DFT results

Pt(110) on a B6As(01-12) substrate | r2SCAN+rVV10 with HSE06 band edges (remark: this method failed a lab check: a barrier's change between two metals on one substrate) | n-type Schottky barrier height 1.91 eV | p-type Schottky barrier height 1.48 eV
Cs2PtC2(10-10)/InP(110) interface | r2SCAN+rVV10 | W_sep 0.306 J m-2 | shortest interfacial contact distance 3.57 angstrom | interfacial dipole shift -2.04 eV
TlErS2(0001)/hexagonal CdS(10-10) interface | r2SCAN+rVV10 | W_sep 0.239 J m-2 | shortest interfacial contact distance 3.07 angstrom | interfacial dipole shift -0.556 eV
β-(Al0.25Ga0.75)2O3/β-AlGaO3 heterojunction grown on β-Al1.25Ga0.75O3(−201) | a dielectric-dependent hybrid + SOC | conduction-band edge of the second layer above that of the first layer 0.525 eV | calculated band gap of the first layer 5.70 eV | calculated band gap of the second layer 6.39 eV
Pd2Ge(10-10)/Ba3GeO(010) interface | r2SCAN+rVV10 | shortest interfacial contact distance 1.85 angstrom | interfacial dipole shift 2.30 eV
BL Ta4Co2PdSe12 | r2SCAN+rVV10 | kn 65.8 GPa/nm | shear stiffness 16.9 GPa/nm | vertical separation Δz from the lower layer's top atom to the upper layer's bottom atom 1.27 angstrom
a-HfSiO4/Ir3Mo interface | r²SCAN (remark: a learned potential made the glass; this method failed a lab check: effective work function on HfO₂) | effective work function 4.63 eV
Sr3P2O8(01-12)/AlN(11-20) interface | r2SCAN+rVV10 | W_sep 1.13 J m-2 | shortest interfacial contact distance 1.87 angstrom | interfacial dipole shift -1.44 eV
Ir2Si(010) on an InGaSb2(100) [zincblende (110)] substrate | r2SCAN+rVV10 with HSE06 band edges (remark: this method failed a lab check: a barrier's change between two metals on one substrate) | n-type Schottky barrier height -0.336 eV | p-type Schottky barrier height 0.449 eV
P4/nmm CaHCl(001) on I-42m Cu2ZnGeSe4(001) | r2SCAN+rVV10 | W_sep 0.418 J m-2 | shortest interfacial contact distance 2.66 angstrom | interfacial dipole shift -0.175 eV
Sr3Ru on amorphous HfO2 | r²SCAN (remark: a learned potential made the glass; this method failed a lab check: effective work function on HfO₂) | effective work function 3.21 eV
CaTiO3(001) (orthorhombic perovskite structure)/Au(111) interface | r2SCAN+rVV10 | vertical distance across the interface 2.29 angstrom
NaTaO3/Ba0.5Sr0.5TiO3 heterojunction grown on Ba0.5Sr0.5TiO3(001) | a dielectric-dependent hybrid + SOC (remark: this method failed a lab check: barrier for electrons) | conduction-band edge of the second layer above that of the first layer -0.420 eV
Al contact to BAs(110) | r²SCAN | γ_int 0.954 J m-2
hexagonal C(0001)/SrTiO3(100) interface | r2SCAN+rVV10 (remark: this method failed a lab check: work of separation) | W_sep 0.432 J m-2
Fdd2 Sr3P4(100) on P-43m Cu3TaTe4(110) | r2SCAN+rVV10 with HSE06 band edges | valence-band edge of the film above that of the substrate 0.0985 eV | conduction-band edge of the film above that of the substrate -0.0335 eV